GGA-PBE predicts that 24R-SiC (+2.4% uniaxial strain along [1-100], other dimensions held) has an E_strain of 8.757 meV per atom and a stress along the uniaxial loading direction (positive for tension) of 11.04 GPa.
PET-OMAD-S (machine-learned potential) gives Ag2Cu3InSn2 (space group Pm) (+2% biaxial strain in the (100) plane) an E_strain of 3.745 meV per atom and a mean in-plane stress σ∥ (positive = tensile) of 1.712 GPa.
PET-OMat-S (machine-learned potential) predicts that Co2RhRu (space group Cmmm, orthorhombic) (+1.6% biaxial strain in the (001) plane, other dimensions held) has an E_strain of 8.527 meV per atom and a mean in-plane stress σ∥ (positive = tensile) of 6.624 GPa.
GGA-PBEsol predicts that In2Sc5N7 (space group C2/m, monoclinic) (+1.6% biaxial strain in the (010) plane, other dimensions held) has an E_strain of 8.552 meV per atom and a mean in-plane stress σ∥ (positive = tensile) of 7.444 GPa.
Stillinger-Weber (force field) predicts that Cd2SeS (space group Pmn21, orthorhombic) (+1% biaxial strain in the (001) plane) has an E_strain of 1.692 meV per atom and a mean in-plane stress σ∥ (positive = tensile) of 1.022 GPa.
GGA-PBE gives soda niter (NaNO3) (+0.5% uniaxial strain along [11-20]) an E_strain of 0.043 meV per atom and a stress along the uniaxial loading direction (positive for tension) of 0.209 GPa.
PBEsol+D3 gives AlGaO3 (space group R-3, rhombohedral) (+1.6% biaxial strain in the (0001) plane, other dimensions held) an E_strain of 8.277 meV per atom and a mean in-plane stress σ∥ (positive = tensile) of 8.716 GPa.
GGA-PBEsol gives TiZr2HfO8 (space group C222, orthorhombic) (-1% biaxial strain in the (001) plane) an E_strain of 1.604 meV per atom and a mean in-plane stress σ∥ (positive = tensile) of -1.841 GPa.
PET-OMat-S (machine-learned potential) gives Mg2Cd3SeTe4 (space group Cm) (+1.5% uniaxial strain along [010]) an E_strain of 0.875 meV per atom and a stress along the uniaxial loading direction (positive for tension) of 0.564 GPa.
PET-MAD-S 1.6 (machine-learned potential) predicts that vacancy-ordered double perovskite Cs2TeCl6 (space group Fm-3m) (-0.8% uniaxial strain along [110]) has an E_strain of 0.134 meV per atom and a stress along the uniaxial loading direction (positive for tension) of -0.153 GPa.
LDA predicts that K2NiF4-type ZrBa2S4 (-0.5% biaxial strain in the (001) plane) has an E_strain of 0.648 meV per atom and a mean in-plane stress σ∥ (positive = tensile) of -0.803 GPa.
PBE+D3(BJ) gives Al2NP (space group R3m, rhombohedral) (-0.75% biaxial strain in the (0001) plane) an E_strain of 1.188 meV per atom and a mean in-plane stress σ∥ (positive = tensile) of -1.632 GPa.